DFT results

Compound  Space group  Theory  Result  lab value
barytocalcite Ba₀.₅Ca₀.₅CO₃  -  r²SCAN  mass density 3.70 g/cm^3; energy relative to the most stable decomposition products -3 meV/atom; E_coh 6.08 eV/atom  density = 3.71 g/cm³ (barytocalcite)
K3 O8 P2 Sc1  No. 164  HSE06  theoretical minimum vertical gap between the valence and conduction bands 6.21 eV  -